ωB97M(2) with measured sublimation enthalpies run on reaction Rh(EtCp)(chd)(g) + 9/4 CH3CH2OH(g) → Rh(s) + 9/4 CH2CO(g) + 13/2 C2H4(g), chd: 1,3-cyclohexadiene (remark: the same calculation in ωB97M-V missed its lab check) finished: ΔH_rxn(298 K) = 6.48 eV
CCSD(T) with measured sublimation enthalpies run on reaction Ir(EtCp)(cod)(g) + 67/4 O2(g) → Ir(s) + 15 CO2(g) + 7 H2(g) + 7/2 H2O(g), cod: 1,5-cyclooctadiene finished: ΔH_rxn(298 K) = -71.72 eV
CCSD(T) with measured sublimation enthalpies run on reaction Ru(C2H5)Cp(CO)2(g) + 19/2 O2(g) → Ru(s) + 7 CO2(g) + 2 CO(g) + 5 H2O(g) finished: ΔH_rxn(298 K) = -41.42 eV
ωB97M-V with measured sublimation enthalpies run on reaction MoO2I2(g) + 3/2 N2H4(g) → Mo(s) + 3/2 N2(g) + 2 H2O(g) + 2 HI(g) (remark: this method missed its lab check) finished: ΔH_rxn(298 K) = -2.38 eV